CuSc3SiS7 (P63)
functional: DFT-r2SCAN
electronic permittivity: 8.56
lowest optical vibration at Γ: 50 cm⁻¹
highest vibration at Γ, with the longitudinal shift: 548 cm⁻¹
mean frequency of the polar vibrations: 138 cm⁻¹

NbCuCl<sub>6</sub> (R-3)
functional: DFT-r2SCAN
electronic permittivity: 8.56
lowest optical vibration: 37 cm⁻¹
highest vibration at Γ, with the longitudinal shift: 360 cm⁻¹
frequency of Cu in step with its own copies: 76 cm⁻¹

HfLiKTe<sub>3</sub> (Pnma)
functional: DFT-r2SCAN
electronic permittivity: 7.26
lowest optical vibration: 12 cm⁻¹
highest vibration at Γ, with the longitudinal shift: 364 cm⁻¹
largest principal refractive index: 3.11
largest principal Born charge of Hf: 7.59 e

K<sub>3</sub>ReO<sub>2</sub>C<sub>4</sub>N<sub>4</sub> (P-1)
functional: DFT-r2SCAN
electronic permittivity: 2.55

InCd<sub>2</sub>AgS<sub>4</sub> (Pmn2<sub>1</sub>)
functional: DFT-r2SCAN
electronic permittivity: 5.86
lowest optical vibration: 34 cm⁻¹
highest vibration at Γ, with the longitudinal shift: 334 cm⁻¹
largest principal refractive index: 2.43
mean Born charge of In: 2.80 e

chalcopyrite SnMgP<sub>2</sub>
functional: DFT-r2SCAN
electronic permittivity: 8.13
lowest optical vibration at Γ: 91 cm⁻¹
highest vibration at Γ, with the longitudinal shift: 388 cm⁻¹

BeNaH<sub>3</sub> (P2<sub>1</sub>2<sub>1</sub>2<sub>1</sub>)
functional: DFT-HSE06
electronic permittivity: 2.76
lowest optical vibration at Γ: 78 cm⁻¹
highest vibration at Γ, with the longitudinal shift: 1927 cm⁻¹

ZnCuP (F-43m)
functional: DFT-r2SCAN
electronic permittivity: 19.15
lowest optical vibration at Γ: 108 cm⁻¹

BiS<sub>2</sub> (C2/m)
functional: DFT-r2SCAN
electronic permittivity: 11.97

zircon-type LuPO<sub>4</sub> (I4<sub>1</sub>/amd)
functional: DFT-r2SCAN
electronic permittivity: 3.17
lowest optical vibration at Γ: 120 cm⁻¹
highest vibration at Γ, with the longitudinal shift: 1193 cm⁻¹

CuKO<sub>2</sub> (Cmcm)
functional: DFT-HSE06
electronic permittivity: 3.42
lowest optical vibration at Γ: 96 cm⁻¹
highest vibration at Γ, with the longitudinal shift: 747 cm⁻¹

Na<sub>2</sub>SiO<sub>3</sub> (Cc)
functional: DFT-r2SCAN
electronic permittivity: 2.40

ZrNaRbSe<sub>3</sub> (C2/c)
functional: DFT-r2SCAN
electronic permittivity: 4.87

VMg<sub>2</sub>BiO<sub>6</sub> (Cmcm)
functional: DFT-r2SCAN
electronic permittivity: 3.73
lowest optical vibration at Γ: -26 cm⁻¹
highest vibration at Γ, with the longitudinal shift: 983 cm⁻¹

GaLi<sub>3</sub>F<sub>6</sub> (R3)
functional: DFT-PBEsol
electronic permittivity: 2.17
lowest optical vibration at Γ: 150 cm⁻¹
highest vibration at Γ, with the longitudinal shift: 609 cm⁻¹
mean frequency of the polar vibrations: 243 cm⁻¹

Ca<sub>2</sub>BaGeF<sub>2</sub> (P-3m1)
functional: DFT-r2SCAN
electronic permittivity: 6.46
lowest optical vibration at Γ: 71 cm⁻¹
highest vibration at Γ, with the longitudinal shift: 370 cm⁻¹
lowest polar vibration: 71 cm⁻¹
static birefringence: 0.13